Calculated properties

1. low-density a-InGaZnO4 model with ρ = 5.24 g·cm⁻³, O atom (bonded to 2 Ga and 1 Zn at 1.84 to 1.98 Å), defect-free quenched configuration #3: HSE06 on r2SCAN geometries (remark: such values missed their lab check; a learned potential made the glass) quadrupole coupling C_Q of ¹⁷O 5.34 MHz